With scalar-relativistic r²SCAN, we obtain for a pair of neutral As and Cd atoms in vacuum (lowest electronic state found, unrestricted calculation) a mean-square total spin ⟨S²⟩ at a distance of 0.3 Å of 0.75, a mean-square total spin ⟨S²⟩ at a distance of 0.35 Å of 1.75, a mean-square total spin ⟨S²⟩ at a distance of 0.4 Å of 0.75, a mean-square total spin ⟨S²⟩ at a distance of 0.45 Å of 0.75, a mean-square total spin ⟨S²⟩ at a distance of 0.5 Å of 0.75 and a mean-square total spin ⟨S²⟩ at a distance of 0.6 Å of 0.76.

With scalar-relativistic r²SCAN, we obtain for a free pair of neutral lithium atoms (lowest electronic state found, unrestricted calculation) a mean-square total spin ⟨S²⟩ at a distance of 0.25 Å of 0.00, a mean-square total spin ⟨S²⟩ at a distance of 0.3 Å of 0.00, a mean-square total spin ⟨S²⟩ at a distance of 0.35 Å of 0.00, a mean-square total spin ⟨S²⟩ at a distance of 0.4 Å of 0.00, a mean-square total spin ⟨S²⟩ at a distance of 0.45 Å of 0.00 and a mean-square total spin ⟨S²⟩ at a distance of 0.5 Å of 2.00.

Calculations on a pair of neutral Rb and Pd atoms in vacuum (lowest electronic state found, unrestricted calculation) with scalar-relativistic r²SCAN yield a mean-square total spin ⟨S²⟩ at a distance of 0.7 Å of 0.75, a mean-square total spin ⟨S²⟩ at a distance of 0.8 Å of 0.76, a mean-square total spin ⟨S²⟩ at a distance of 0.9 Å of 0.76, a mean-square total spin ⟨S²⟩ at a distance of 1 Å of 0.75, a mean-square total spin ⟨S²⟩ at a distance of 1.1 Å of 0.75 and a mean-square total spin ⟨S²⟩ at a distance of 1.2 Å of 0.75.

Calculations on an isolated pair of neutral P and Cd atoms (lowest electronic state found, spin-unrestricted) with scalar-relativistic r²SCAN yield a mean-square total spin ⟨S²⟩ at a distance of 2 Å of 0.76, a mean-square total spin ⟨S²⟩ at a distance of 2.2 Å of 3.76, a mean-square total spin ⟨S²⟩ at a distance of 2.4 Å of 3.76 and a mean-square total spin ⟨S²⟩ at a distance of 2.6 Å of 3.77.

With scalar-relativistic r²SCAN, we obtain for a pair of neutral He and As atoms in vacuum (lowest electronic state found, unrestricted calculation) a mean-square total spin ⟨S²⟩ at a distance of 1.3 Å of 0.76, a mean-square total spin ⟨S²⟩ at a distance of 1.4 Å of 0.76, a mean-square total spin ⟨S²⟩ at a distance of 1.5 Å of 0.76, a mean-square total spin ⟨S²⟩ at a distance of 1.6 Å of 0.76, a mean-square total spin ⟨S²⟩ at a distance of 1.8 Å of 3.75 and a mean-square total spin ⟨S²⟩ at a distance of 2 Å of 3.75.

With scalar-relativistic r²SCAN, we obtain for an isolated pair of neutral K and Pb atoms (lowest electronic state found, spin-unrestricted) a mean-square total spin ⟨S²⟩ at a distance of 0.7 Å of 3.76, a mean-square total spin ⟨S²⟩ at a distance of 0.8 Å of 3.76, a mean-square total spin ⟨S²⟩ at a distance of 0.9 Å of 0.76, a mean-square total spin ⟨S²⟩ at a distance of 1 Å of 0.76, a mean-square total spin ⟨S²⟩ at a distance of 1.1 Å of 0.76 and a mean-square total spin ⟨S²⟩ at a distance of 1.2 Å of 0.76.

With scalar-relativistic r²SCAN, we obtain for an isolated pair of neutral Sc and Cu atoms (lowest electronic state found, spin-unrestricted) a mean-square total spin ⟨S²⟩ at a distance of 0.2 Å of 6.01, a mean-square total spin ⟨S²⟩ at a distance of 0.25 Å of 2.01, a mean-square total spin ⟨S²⟩ at a distance of 0.3 Å of 2.01, a mean-square total spin ⟨S²⟩ at a distance of 0.35 Å of 0.49, a mean-square total spin ⟨S²⟩ at a distance of 0.4 Å of 0.00 and a mean-square total spin ⟨S²⟩ at a distance of 0.45 Å of 0.00.

With scalar-relativistic r²SCAN, we obtain for a pair of neutral Ca and Ta atoms in vacuum (lowest electronic state found, unrestricted calculation) a mean-square total spin ⟨S²⟩ at a distance of 0.7 Å of 0.75, a mean-square total spin ⟨S²⟩ at a distance of 0.8 Å of 0.75, a mean-square total spin ⟨S²⟩ at a distance of 0.9 Å of 3.76, a mean-square total spin ⟨S²⟩ at a distance of 1 Å of 0.76, a mean-square total spin ⟨S²⟩ at a distance of 1.1 Å of 3.76 and a mean-square total spin ⟨S²⟩ at a distance of 1.2 Å of 3.76.

Calculations on a pair of neutral Ga and Hg atoms in vacuum (lowest electronic state found, unrestricted calculation) with scalar-relativistic r²SCAN yield a mean-square total spin ⟨S²⟩ at a distance of 0.8 Å of 0.76, a mean-square total spin ⟨S²⟩ at a distance of 0.9 Å of 0.75, a mean-square total spin ⟨S²⟩ at a distance of 1 Å of 3.76, a mean-square total spin ⟨S²⟩ at a distance of 1.1 Å of 3.76, a mean-square total spin ⟨S²⟩ at a distance of 1.2 Å of 3.76 and a mean-square total spin ⟨S²⟩ at a distance of 1.3 Å of 0.76.

Calculations on an isolated pair of neutral O and Os atoms (lowest electronic state found, spin-unrestricted) with scalar-relativistic r²SCAN yield a mean-square total spin ⟨S²⟩ at a distance of 0.2 Å of 2.02, a mean-square total spin ⟨S²⟩ at a distance of 0.25 Å of 2.02, a mean-square total spin ⟨S²⟩ at a distance of 0.3 Å of 2.04, a mean-square total spin ⟨S²⟩ at a distance of 0.35 Å of 2.03, a mean-square total spin ⟨S²⟩ at a distance of 0.4 Å of 2.02 and a mean-square total spin ⟨S²⟩ at a distance of 0.45 Å of 2.02.

Calculations on an isolated pair of neutral O and Ca atoms (lowest electronic state found, spin-unrestricted) with scalar-relativistic r²SCAN yield a mean-square total spin ⟨S²⟩ at a distance of 1.4 Å of 0.00 and a mean-square total spin ⟨S²⟩ at a distance of 1.5 Å of 0.00.

With scalar-relativistic r²SCAN, we obtain for a pair of neutral Cr and Sn atoms in vacuum (lowest electronic state found, unrestricted calculation) a mean-square total spin ⟨S²⟩ at a distance of 0.7 Å of 0.00, a mean-square total spin ⟨S²⟩ at a distance of 0.8 Å of 0.00, a mean-square total spin ⟨S²⟩ at a distance of 0.9 Å of 0.08, a mean-square total spin ⟨S²⟩ at a distance of 1 Å of 1.11, a mean-square total spin ⟨S²⟩ at a distance of 1.1 Å of 0.85 and a mean-square total spin ⟨S²⟩ at a distance of 1.2 Å of 2.68.

With scalar-relativistic r²SCAN, we obtain for an isolated pair of neutral Ru and Re atoms (lowest electronic state found, spin-unrestricted) a mean-square total spin ⟨S²⟩ at a distance of 0.35 Å of 1.75, a mean-square total spin ⟨S²⟩ at a distance of 0.4 Å of 3.76, a mean-square total spin ⟨S²⟩ at a distance of 0.45 Å of 8.76, a mean-square total spin ⟨S²⟩ at a distance of 0.5 Å of 8.75, a mean-square total spin ⟨S²⟩ at a distance of 0.6 Å of 8.75 and a mean-square total spin ⟨S²⟩ at a distance of 0.7 Å of 8.75.

Calculations on an isolated pair of neutral Ne and Nb atoms (lowest electronic state found, spin-unrestricted) with scalar-relativistic r²SCAN yield a mean-square total spin ⟨S²⟩ at a distance of 0.5 Å of 0.75, a mean-square total spin ⟨S²⟩ at a distance of 0.6 Å of 0.75, a mean-square total spin ⟨S²⟩ at a distance of 0.7 Å of 0.75, a mean-square total spin ⟨S²⟩ at a distance of 0.8 Å of 0.75, a mean-square total spin ⟨S²⟩ at a distance of 0.9 Å of 0.78 and a mean-square total spin ⟨S²⟩ at a distance of 1 Å of 0.77.

Calculations on a pair of neutral H and Cl atoms in vacuum (lowest electronic state found, unrestricted calculation) with scalar-relativistic r²SCAN yield a mean-square total spin ⟨S²⟩ at a distance of 0.6 Å of 0.00, a mean-square total spin ⟨S²⟩ at a distance of 0.7 Å of 0.00, a mean-square total spin ⟨S²⟩ at a distance of 0.8 Å of 0.00, a mean-square total spin ⟨S²⟩ at a distance of 0.9 Å of 0.00, a mean-square total spin ⟨S²⟩ at a distance of 1 Å of 0.00 and a mean-square total spin ⟨S²⟩ at a distance of 1.1 Å of 0.00.

Calculations on a pair of neutral Se and Sr atoms in vacuum (lowest electronic state found, unrestricted calculation) with scalar-relativistic r²SCAN yield a mean-square total spin ⟨S²⟩ at a distance of 0.3 Å of 0.00, a mean-square total spin ⟨S²⟩ at a distance of 0.35 Å of 0.00, a mean-square total spin ⟨S²⟩ at a distance of 0.4 Å of 0.50, a mean-square total spin ⟨S²⟩ at a distance of 0.45 Å of 0.00, a mean-square total spin ⟨S²⟩ at a distance of 0.5 Å of 0.00 and a mean-square total spin ⟨S²⟩ at a distance of 0.6 Å of 2.00.

Calculations on a pair of neutral Mg and Cu atoms in vacuum (lowest electronic state found, unrestricted calculation) with scalar-relativistic r²SCAN yield a mean-square total spin ⟨S²⟩ at a distance of 0.45 Å of 0.75, a mean-square total spin ⟨S²⟩ at a distance of 0.5 Å of 3.75, a mean-square total spin ⟨S²⟩ at a distance of 0.6 Å of 3.75, a mean-square total spin ⟨S²⟩ at a distance of 0.7 Å of 3.75, a mean-square total spin ⟨S²⟩ at a distance of 0.8 Å of 3.75 and a mean-square total spin ⟨S²⟩ at a distance of 0.9 Å of 1.26.

Calculations on a pair of neutral Al and Sb atoms in vacuum (lowest electronic state found, unrestricted calculation) with scalar-relativistic r²SCAN yield a mean-square total spin ⟨S²⟩ at a distance of 0.2 Å of 0.00, a mean-square total spin ⟨S²⟩ at a distance of 0.25 Å of 0.00, a mean-square total spin ⟨S²⟩ at a distance of 0.3 Å of 2.01, a mean-square total spin ⟨S²⟩ at a distance of 0.35 Å of 2.01, a mean-square total spin ⟨S²⟩ at a distance of 0.45 Å of 2.01 and a mean-square total spin ⟨S²⟩ at a distance of 0.5 Å of 2.01.

Calculations on a pair of neutral Pd and Sn atoms in vacuum (lowest electronic state found, unrestricted calculation) with scalar-relativistic r²SCAN yield a mean-square total spin ⟨S²⟩ at a distance of 0.8 Å of 2.01, a mean-square total spin ⟨S²⟩ at a distance of 0.9 Å of 2.01, a mean-square total spin ⟨S²⟩ at a distance of 1 Å of 2.01, a mean-square total spin ⟨S²⟩ at a distance of 1.1 Å of 2.02, a mean-square total spin ⟨S²⟩ at a distance of 1.2 Å of 2.04 and a mean-square total spin ⟨S²⟩ at a distance of 1.3 Å of 2.05.

Calculations on a pair of neutral Co and Cs atoms in vacuum (lowest electronic state found, unrestricted calculation) with scalar-relativistic r²SCAN yield a mean-square total spin ⟨S²⟩ at a distance of 0.7 Å of 0.00, a mean-square total spin ⟨S²⟩ at a distance of 0.8 Å of 0.00, a mean-square total spin ⟨S²⟩ at a distance of 0.9 Å of 0.00, a mean-square total spin ⟨S²⟩ at a distance of 1 Å of 0.00, a mean-square total spin ⟨S²⟩ at a distance of 1.1 Å of 0.00 and a mean-square total spin ⟨S²⟩ at a distance of 1.2 Å of 0.00.

With scalar-relativistic r²SCAN, we obtain for a pair of neutral O and Cu atoms in vacuum (lowest electronic state found, unrestricted calculation) a mean-square total spin ⟨S²⟩ at a distance of 0.9 Å of 0.77, a mean-square total spin ⟨S²⟩ at a distance of 1 Å of 0.77, a mean-square total spin ⟨S²⟩ at a distance of 1.1 Å of 0.75, a mean-square total spin ⟨S²⟩ at a distance of 1.2 Å of 0.75, a mean-square total spin ⟨S²⟩ at a distance of 1.3 Å of 0.76 and a mean-square total spin ⟨S²⟩ at a distance of 1.4 Å of 0.76.

With scalar-relativistic r²SCAN, we obtain for a pair of neutral Li and Lu atoms in vacuum (lowest electronic state found, unrestricted calculation) a mean-square total spin ⟨S²⟩ at a distance of 0.9 Å of 2.02, a mean-square total spin ⟨S²⟩ at a distance of 1 Å of 2.02, a mean-square total spin ⟨S²⟩ at a distance of 1.1 Å of 2.04, a mean-square total spin ⟨S²⟩ at a distance of 1.2 Å of 2.05, a mean-square total spin ⟨S²⟩ at a distance of 1.3 Å of 2.06 and a mean-square total spin ⟨S²⟩ at a distance of 1.4 Å of 2.08.

Calculations on an isolated pair of neutral Tc and Lu atoms (lowest electronic state found, spin-unrestricted) with scalar-relativistic r²SCAN yield a mean-square total spin ⟨S²⟩ at a distance of 1.4 Å of 0.00, a mean-square total spin ⟨S²⟩ at a distance of 1.5 Å of 0.00, a mean-square total spin ⟨S²⟩ at a distance of 1.6 Å of 0.00, a mean-square total spin ⟨S²⟩ at a distance of 1.8 Å of 2.01 and a mean-square total spin ⟨S²⟩ at a distance of 2 Å of 2.15.

With scalar-relativistic r²SCAN, we obtain for an isolated pair of neutral Ir and Hg atoms (lowest electronic state found, spin-unrestricted) a mean-square total spin ⟨S²⟩ at a distance of 1 Å of 0.76, a mean-square total spin ⟨S²⟩ at a distance of 1.1 Å of 0.77, a mean-square total spin ⟨S²⟩ at a distance of 1.2 Å of 1.19, a mean-square total spin ⟨S²⟩ at a distance of 1.3 Å of 0.85, a mean-square total spin ⟨S²⟩ at a distance of 1.4 Å of 0.76 and a mean-square total spin ⟨S²⟩ at a distance of 1.5 Å of 0.77.

With scalar-relativistic r²SCAN, we obtain for a pair of neutral K and Ca atoms in vacuum (lowest electronic state found, unrestricted calculation) a mean-square total spin ⟨S²⟩ at a distance of 3 Å of 0.94, a mean-square total spin ⟨S²⟩ at a distance of 3.25 Å of 0.79, a mean-square total spin ⟨S²⟩ at a distance of 3.5 Å of 0.79 and a mean-square total spin ⟨S²⟩ at a distance of 3.75 Å of 0.79.

With scalar-relativistic r²SCAN, we obtain for a pair of neutral Ar and In atoms in vacuum (lowest electronic state found, unrestricted calculation) a mean-square total spin ⟨S²⟩ at a distance of 2 Å of 0.76, a mean-square total spin ⟨S²⟩ at a distance of 2.2 Å of 0.76, a mean-square total spin ⟨S²⟩ at a distance of 2.4 Å of 0.76, a mean-square total spin ⟨S²⟩ at a distance of 2.6 Å of 0.76, a mean-square total spin ⟨S²⟩ at a distance of 2.8 Å of 0.76 and a mean-square total spin ⟨S²⟩ at a distance of 3 Å of 0.76.

Calculations on an isolated pair of neutral Na atoms (lowest electronic state found, spin-unrestricted) with scalar-relativistic r²SCAN yield a mean-square total spin ⟨S²⟩ at a distance of 0.1 Å of 2.26, a mean-square total spin ⟨S²⟩ at a distance of 0.125 Å of 2.00, a mean-square total spin ⟨S²⟩ at a distance of 0.15 Å of 2.01, a mean-square total spin ⟨S²⟩ at a distance of 0.2 Å of 2.01, a mean-square total spin ⟨S²⟩ at a distance of 0.25 Å of 2.02 and a mean-square total spin ⟨S²⟩ at a distance of 0.3 Å of 2.03.

Calculations on an isolated pair of neutral Kr and I atoms (lowest electronic state found, spin-unrestricted) with scalar-relativistic r²SCAN yield a mean-square total spin ⟨S²⟩ at a distance of 3.5 Å of 0.75.

Calculations on a pair of neutral Na and Tc atoms in vacuum (lowest electronic state found, unrestricted calculation) with scalar-relativistic r²SCAN yield a mean-square total spin ⟨S²⟩ at a distance of 1.8 Å of 6.15, a mean-square total spin ⟨S²⟩ at a distance of 2 Å of 6.17, a mean-square total spin ⟨S²⟩ at a distance of 2.2 Å of 6.18 and a mean-square total spin ⟨S²⟩ at a distance of 2.4 Å of 6.20.

Calculations on a pair of neutral Li and Sc atoms in vacuum (lowest electronic state found, unrestricted calculation) with scalar-relativistic r²SCAN yield a mean-square total spin ⟨S²⟩ at a distance of 0.7 Å of 2.01, a mean-square total spin ⟨S²⟩ at a distance of 0.8 Å of 2.01, a mean-square total spin ⟨S²⟩ at a distance of 0.9 Å of 2.02, a mean-square total spin ⟨S²⟩ at a distance of 1 Å of 2.03, a mean-square total spin ⟨S²⟩ at a distance of 1.1 Å of 2.04 and a mean-square total spin ⟨S²⟩ at a distance of 1.2 Å of 2.07.

Calculations on a pair of neutral Ba and Ta atoms in vacuum (lowest electronic state found, unrestricted calculation) with scalar-relativistic r²SCAN yield a mean-square total spin ⟨S²⟩ at a distance of 0.4 Å of 0.75, a mean-square total spin ⟨S²⟩ at a distance of 0.45 Å of 0.75, a mean-square total spin ⟨S²⟩ at a distance of 0.5 Å of 0.75, a mean-square total spin ⟨S²⟩ at a distance of 0.6 Å of 0.75, a mean-square total spin ⟨S²⟩ at a distance of 0.7 Å of 3.78 and a mean-square total spin ⟨S²⟩ at a distance of 0.8 Å of 0.76.

With scalar-relativistic r²SCAN, we obtain for a pair of neutral Ge and In atoms in vacuum (lowest electronic state found, unrestricted calculation) a mean-square total spin ⟨S²⟩ at a distance of 1.4 Å of 0.76, a mean-square total spin ⟨S²⟩ at a distance of 1.5 Å of 0.76, a mean-square total spin ⟨S²⟩ at a distance of 1.6 Å of 0.76, a mean-square total spin ⟨S²⟩ at a distance of 1.8 Å of 0.76, a mean-square total spin ⟨S²⟩ at a distance of 2 Å of 3.75 and a mean-square total spin ⟨S²⟩ at a distance of 2.2 Å of 3.75.